Simulation summary

amorphous GaZnO_x (Ga/Zn = 5/1), O atom (neighbours Ga at 1.84 Å (which has 5 O), Ga at 1.85 Å (3 O), Zn at 2.04 Å (5 O); 3.39 Å from the defect) at an O vacancy with two H 2.3 and 2.4 Å away (charge +1; as H2; the missing O was bonded to 3 Ga; the metals nearest to the vacant site are Ga at 1.7 Å, Ga at 2.6 Å, Ga at 2.8 Å, Ga at 2.9 Å and Ga at 3.4 Å) | LAK on r²SCAN geometries (remark: not checked against measurements; a learned potential made the glass; this form is never the stable one in HSE06) | isotropic ¹⁷O hyperfine constant a_iso -66.5 MHz | ¹⁷O HFC tensor principal value of least magnitude -53.3 MHz | ¹⁷O hyperfine principal value (intermediate in magnitude) -53.5 MHz | largest-magnitude principal component of the oxygen-17 hyperfine interaction -92.8 MHz
amorphous In-Ga oxide (In:Ga = 2:1), O atom (neighbours Ga at 1.87 Å (which has 3 O), In at 2.14 Å (5 O), In at 2.25 Å (5 O), In at 2.33 Å (6 O); 2.59 Å from the defect) at an O vacancy (charge +1; the missing O was bonded to 2 In and 1 Ga; nearest metals Ga at 1.8 Å, In at 2.1 Å, In at 2.3 Å, In at 3.2 Å and Ga at 3.3 Å) | LAK on r²SCAN geometries (remark: not checked against measurements; a learned potential made the glass; the structure isn't a minimum in HSE06; it may ionize in a larger cell; this form is never the stable one in HSE06) | isotropic ¹⁷O hyperfine constant a_iso -68.4 MHz | ¹⁷O HFC tensor principal value of least magnitude -58.4 MHz | ¹⁷O hyperfine principal value (intermediate in magnitude) -58.7 MHz | largest-magnitude principal component of the oxygen-17 hyperfine interaction -88.1 MHz
amorphous In-Ga-Zn-O (In:Ga:Zn = 2:1:1), O atom (neighbours Ga at 1.88 Å (which has 5 O), In at 2.14 Å (6 O), In at 2.33 Å (6 O), In at 2.44 Å (4 O); 3.51 Å from the defect) at an O vacancy with one H 2.4 Å away (charge 0; as H on metal; the missing O was bonded to 1 In and 2 Ga; the metals nearest to the vacant site are In at 1.8 Å, In at 2.4 Å, Ga at 2.6 Å, Zn at 3.0 Å and Ga at 3.5 Å) | r2SCAN (remark: not checked against measurements; a learned potential made the glass; this form is never the stable one in HSE06) | isotropic ¹⁷O hyperfine constant a_iso -34.3 MHz | ¹⁷O HFC tensor principal value of least magnitude -27.9 MHz | ¹⁷O hyperfine principal value (intermediate in magnitude) -28.0 MHz | largest-magnitude principal component of the oxygen-17 hyperfine interaction -47.0 MHz
amorphous In-Ga-Zn-O (In:Ga:Zn = 4:1:1), O atom (neighbours Ga at 1.90 Å (which has 3 O), In at 2.12 Å (5 O), In at 2.47 Å (6 O); 3.36 Å from the defect) at an O vacancy holding one H (charge 0; as H on metal; the missing O was bonded to 3 In; nearest metals In at 1.9 Å, In at 2.3 Å, In at 2.8 Å, In at 3.1 Å and Ga at 3.1 Å) | LAK on r²SCAN geometries (remark: not checked against measurements; a learned potential made the glass; the structure isn't a minimum in HSE06; this form is never the stable one in HSE06) | isotropic ¹⁷O hyperfine constant a_iso -72.0 MHz | ¹⁷O HFC tensor principal value of least magnitude -55.0 MHz | ¹⁷O hyperfine principal value (intermediate in magnitude) -56.0 MHz | largest-magnitude principal component of the oxygen-17 hyperfine interaction -105 MHz
amorphous InGaO_x (In/Ga = 1/5), O atom (neighbours Ga at 1.82 Å (which has 4 O), Ga at 1.85 Å (3 O), In at 2.35 Å (5 O); 3.48 Å from the defect) at an O vacancy with one H 3.1 Å away (charge 0; as a hydroxyl; the missing O was bonded to 1 In and 2 Ga; the metals nearest to the vacant site are Ga at 1.5 Å, Ga at 1.5 Å, Ga at 3.0 Å, In at 3.0 Å and In at 3.4 Å) | LAK on r²SCAN geometries (remark: not checked against measurements; a learned potential made the glass; this form is never the stable one in HSE06) | isotropic ¹⁷O hyperfine constant a_iso -55.4 MHz | ¹⁷O HFC tensor principal value of least magnitude -43.8 MHz | ¹⁷O hyperfine principal value (intermediate in magnitude) -44.5 MHz | largest-magnitude principal component of the oxygen-17 hyperfine interaction -77.8 MHz
amorphous GaZnO_x (Ga/Zn = 2/1), O atom (neighbours Ga at 1.83 Å (which has 3 O), Zn at 1.90 Å (3 O), Zn at 1.92 Å (4 O); 2.26 Å from the defect) at an O vacancy holding one H (charge 0; as H on metal; the missing O was bonded to 2 Ga and 1 Zn; nearest metals Ga at 1.7 Å, Ga at 1.9 Å, Zn at 2.0 Å, Zn at 3.1 Å and Ga at 3.3 Å) | LAK on r²SCAN geometries (remark: not checked against measurements; a learned potential made the glass; it may ionize in a larger cell; this form is never the stable one in HSE06) | isotropic ¹⁷O hyperfine constant a_iso -32.4 MHz | ¹⁷O HFC tensor principal value of least magnitude -23.8 MHz | ¹⁷O hyperfine principal value (intermediate in magnitude) -24.1 MHz | largest-magnitude principal component of the oxygen-17 hyperfine interaction -49.4 MHz
amorphous In-Ga-Zn-O (In:Ga:Zn = 4:2:3), O atom (neighbours In at 2.06 Å (which has 3 O), In at 2.15 Å (6 O), In at 2.18 Å (5 O), In at 2.23 Å (5 O); 4.28 Å from the defect) at an O vacancy holding one H (charge 0; as H on metal; the missing O was bonded to 2 In and 1 Zn; nearest metals Zn at 1.8 Å, In at 1.8 Å, In at 3.3 Å, Ga at 3.5 Å and In at 3.5 Å) | LAK on r²SCAN geometries (remark: not checked against measurements; a learned potential made the glass; it may ionize in a larger cell; this form is never the stable one in HSE06) | isotropic ¹⁷O hyperfine constant a_iso -81.0 MHz | ¹⁷O HFC tensor principal value of least magnitude -69.0 MHz | ¹⁷O hyperfine principal value (intermediate in magnitude) -70.0 MHz | largest-magnitude principal component of the oxygen-17 hyperfine interaction -104 MHz
amorphous In-Ga-Zn-O (In:Ga:Zn = 5:1:3), O atom (neighbours In at 2.08 Å (which has 4 O), In at 2.09 Å (5 O), In at 2.10 Å (6 O); 3.45 Å from the defect) at an O vacancy holding one H (charge 0; as H on metal; the missing O was bonded to 2 In and 2 Zn; nearest metals Zn at 2.0 Å, In at 2.1 Å, In at 2.1 Å, Zn at 3.2 Å and Zn at 3.5 Å) | r2SCAN (remark: not checked against measurements; a learned potential made the glass; it may ionize in a larger cell; this form is never the stable one in HSE06) | isotropic ¹⁷O hyperfine constant a_iso -48.1 MHz | ¹⁷O HFC tensor principal value of least magnitude -39.4 MHz | ¹⁷O hyperfine principal value (intermediate in magnitude) -39.5 MHz | largest-magnitude principal component of the oxygen-17 hyperfine interaction -65.3 MHz